1. CaORu2S5 (Cm, #8): PBEsol density of states within about 0.4 eV of the Fermi level 0.448 states/eV per atom
2. Fe11Si5 (Pm-3m, #221), antimony-on-silicon substitution (site 2 of 3), with 10% antimony: PBEsol density of states within about 0.4 eV of the Fermi level 0.807 states/eV per atom, spin polarisation near the Fermi level 30.90 %, net spin moment of the cell 25.67 μB, largest spin moment on one atom 2.619 μB
3. Fe3NiPd4 (C2/m, #12), silver-on-palladium substitution, 1/16 substitution: HSE03 (remark: doubtful: the cells may be in different spin or electronic states, so their differences needn't come from the stated change) density of states within about 0.4 eV of the Fermi level 0.328 states/eV per atom, spin polarisation near the Fermi level -39.69 %, net spin moment of the cell 48.19 μB, largest spin moment on one atom 3.611 μB
4. Ba2Ge3PdZn4 (C222, #21), gallium-on-zinc substitution (site 1 of 3), 1/12 substitution: r2SCAN density of states within about 0.4 eV of the Fermi level 0.248 states/eV per atom
5. Mg9SrY2 (R-3m, #166), neutral yttrium vacancy, calculated in a cell of 48 atoms: LDA density of states within about 0.4 eV of the Fermi level 0.822 states/eV per atom
6. Si8Ta2TiV (C2, #5), neutral hydrogen interstitial, calculated in a cell of 36 atoms: r2SCAN+rVV10 density of states within about 0.4 eV of the Fermi level 0.398 states/eV per atom
7. Pt3Zr5 (P6_3/mcm, #193): r2SCAN density of states within about 0.4 eV of the Fermi level 0.941 states/eV per atom
8. Ag3Pt5 (Cmmm, #65), lithium-on-silver substitution (next to 2 Ag and 10 Pt), with 16.7% lithium: LAK density of states within about 0.4 eV of the Fermi level 0.731 states/eV per atom